| Formula | Symmetry | Functional | Remark | Result |
|---|---|---|---|---|
| tetragonal AuNpN | P4/nmm | HSE06 | - | computed band gap 0.0 eV |
| monoclinic Sr2GeSe3 | C2/c | r2SCAN+rVV10 | - | density ρ 4.73 g cm⁻³ |
| orthorhombic ZnV2O(PO4)2 | Pnma | HSE06 | - | computed band gap 2.6 eV |
| orthorhombic SrCaInN | Cmcm | r2SCAN | - | Sr 4d partial density of states at the Fermi level per eV per Sr atom 0.24; Ca 3d partial density of states at the Fermi level per eV per Ca atom 0.048; In 5s partial density of states at the Fermi level per eV per In atom 0.022; In 5p partial density of states at the Fermi level per eV per In atom 0.63; N 2p partial density of states at the Fermi level per eV per N atom 0.14 |
| double perovskite Ba2DyReO6 | - | r2SCAN | With all its spins parallel, the crystal lies 9.5 meV per spin above this order in r2SCAN, which is far more than in the model. So its spins don't follow the model, and none of these values can be relied on | average on-site plus induced spin moment μ_s per Re 1.85 μ_B |
| monoclinic Mn2FeC | P21/c | r2SCAN | - | Mn 3d orbital occupancy per atom 5.6; E_F-referenced center of mass of the occupied Mn 3d partial DOS -2.98 eV; Fe 3d orbital occupancy per atom 6.7; E_F-referenced center of mass of the occupied Fe 3d partial DOS -2.54 eV; C 2p orbital occupancy per atom 3.6; E_F-referenced center of mass of the occupied C 2p partial DOS -5.15 eV |
| Cs4AgBi | C2/c | r2SCAN | - | Bi 6p orbital occupancy per atom 4.7; occupied Bi 6p band center relative to the valence band maximum -0.53 eV |
| monoclinic C12H10Cl2HgN4O2 | P2/c | r2SCAN+rVV10 | - | conduction-band density-of-states effective mass 4.4 m0; conduction-band effective DOS at room temperature 2.3e+20 cm⁻³; energy difference between the first and second conduction bands 0.00 eV; effective mass of a hole (m*_h) 9.4 m0; valence-band density-of-states effective mass 6.0 m0; valence-band effective DOS at room temperature 3.7e+20 cm⁻³ |
| YScNi2 | P4/mmm | r2SCAN | - | electric field gradient V_zz at Ni -0.62 ×10²¹ V/m²; EFG asymmetry parameter η at the Ni site 0.00; Ni quadrupolar coupling constant C_Q (absolute value) 2.44 MHz; highest Ni NQR frequency 1.22 MHz |
| monoclinic Ti3SbN | C2/m | r2SCAN | - | N quadrupolar coupling constant C_Q (absolute value) 0.631 MHz; highest N NQR frequency 0.513 MHz |
| orthorhombic Sn3SbAs2 | Fmm2 | r2SCAN+rVV10 | - | minimum Sn–As interatomic distance 2.70 angstrom; minimum Sn–Sb interatomic distance 2.87 angstrom |
| monoclinic Mg7Ni2Cu2 | C2/m | r2SCAN | - | maximum ρλ over the transport axes 20.9 ×10⁻¹⁶ Ω m² |